First-principles data

(112̄0) In₂AlNP₂ surface in P3m1, trigonal, slab thickness = 5.8 Å by DFT-PBEsol → calculated Eg 0.64 eV
Se (selenium) in P3₁21, trigonal by r2SCAN+rVV10 → calculated Eg 0.62 eV; vs expt.: band gap 1.74 eV (hexagonal, 300 K)
YLuSi₂O₇ in C2, monoclinic by DFT-HSE06 → calculated Eg 6.47 eV
(112̄0) K₄ZnP₂ surface in R3̄m, rhombohedral, slab thickness = 11.3 Å by DFT-r2SCAN → calculated Eg 0.90 eV